Calculated properties

GGA-PBE gives ordered Ge0.75Si0.25 [P-4m2, #115] a ΔEf of 0.02 eV/atom.

r2SCAN meta-GGA predicts that K2MgI4 [I4/mmm, #139] has an electron effective mass m* of 0.64 mₑ.

PBEsol0 predicts that HgTe [F-43m] (at 6 GPa) has a calculated direct band gap of 0.838 eV. In experiments on HgTe (F-43m) at ambient pressure, the band gap is 0.0 eV (300 K).

GGA-PBEsol predicts that ScAg2Al [Fm-3m, #225] (remark: without LO-TO splitting) has a highest phonon wavenumber at q = 0 (without LO–TO splitting) of 239 cm^-1.